- amorphous form of InGaZnO₄, O atom (neighbours Ga at 1.86 Å (which has 4 O), Ga at 1.88 Å (4 O), Zn at 2.05 Å (5 O)), defect-free, quenched sample 1, 1 eV broadening, energy scale calibrated to ZnO's measured peak: r2SCAN with half a core hole (remark: such values missed their lab check; a learned potential made the glass) oxygen K-edge XAS onset (0.25 Mb cross-section threshold) 532.19 eV, center of gravity of the O K-edge absorption from 528 to 548 eV 539.03 eV, location of the 1st of 3 maxima in the O K-edge absorption cross-section 535.0 eV, O K-edge absorption peak energy (2nd of 3 peaks) 538.3 eV, O K-edge absorption peak energy (3rd of 3 peaks) 540.0 eV
- near-interface Ge vacancy in a pseudomorphic Si₀.₇₅Ge₀.₂₅/Si(001) heterostructure, 7.6 Å into the Si0.75Ge0.25 from interface 1, at a site bonded to 2 Ge + 2 Si, Fermi level at the VBM of Si0.75Ge0.25, against Ge: HISS (remark: one site in one model; a nearby site is lower; a lower state of another sort isn't counted; not checked against measurements) defect formation energy in charge state -2 5.69 eV
- an interstitial O2 molecule in amorphous In-Zn oxide (In:Zn = 1:1), charge 0, as a triplet O2 molecule, with O bonded to In at 2.39 Å, and O bonded to In at 2.64 Å: r²SCAN (remark: a learned potential made the glass) O–O bond length 1.221 Å, highest harmonic vibrational frequency of the defect atoms (host fixed) 1431 cm-1, average partial charge of that oxygen from Bader analysis -0.12 e
- SiC [P63mc], N on C's site at the double Shockley stacking fault (6,2) on (0001), 4H polytype, Zhdanov numbers counted towards the Si face, charge +1: HSE06 on r2SCAN geometries (VASP) (remark: not checked against measurements; uncertain by about 0.01 eV from the potential step across the fault) segregation energy (on the site nearest the fault plane, negative if bound, from the bulk's hexagonal site, from the side of the polar fault on which the guest's energy is lower) 0.157 eV, segregation energy (on the lowest site near the fault, negative if bound, from the bulk's hexagonal site, from the side of the polar fault on which the guest's energy is lower) 0.034 eV
- wz-ZnO:Li,Ga with 4.17% Li and 4.17% Ga as percentages of all cation sites, stress-free, one quasi-random Zn44Li2Ga2O48 cell, single domain: DFT-LDA (remark: not checked against measurements) piezoelectric modulus e33 1.30 C/m², piezoelectric modulus e31 -0.68 C/m², piezoelectric modulus e15 -0.52 C/m², substrate-clamped piezoelectric coefficient (e31,f) -1.34 C/m²
- amorphous In-Ga-Zn oxide (In:Ga:Zn = 1:3:2), Ga atom (neighbours O at 1.84, 1.89, 2.03 and 2.13 Å; H at 1.62 Å; nearest metal Zn at 2.83 Å; 1.62 Å from the defect) at an O vacancy holding one H (charge +1; as H on metal; the missing O was bonded to 3 Ga and 1 Zn; nearest metals Ga at 1.8 Å, Ga at 2.2 Å, Ga at 2.3 Å, Zn at 2.3 Å and Ga at 2.9 Å): HSE06 on r2SCAN geometries (remark: such values missed their lab check; a learned potential made the glass; the sign means little, as η is near 1) C_Q(⁷¹Ga) 21.8 MHz, EFG asymmetry parameter η 0.90
- loss of one H atom from adsorbed CH₃CH to the Al/Ni-terminated NiAl(110) surface, leaving CH₂CH* and H*: harmonic transition-state theory on rev-vdW-DF2 (remark: this method missed its lab check on barriers) log10 kf(200 °C) in s⁻¹ 7.4, log10 kf(300 °C) in s⁻¹ 8.3, log10 kf(400 °C) in s⁻¹ 8.9, log₁₀(k_−1/s⁻¹), reverse step, per site with θ = 1 for each reacting adsorbate, T = 300 °C 7.1
- Si₀.₅Ge₀.₅(100)-(2×1):H with one H per dimer atom, C atom (in CH3O2; bonded to 2 H and 2 O) of reacted HCOOH (turned into CH3O2 (with H from the slab, on Si)), coverage 0.82 per nm²: PBEsol ΔSCF on r2SCAN+rVV10 geometries (remark: one random arrangement of the alloy; other products may be lower) EB(C 1s) (adsorbate-free surface E_vac = 0, calibrated to one experimental line) 292.37 eV